Computed values

When TaTiW₂ (Fm3̄m) is calculated with HSE, the theoretical E_gap is 0.00 eV.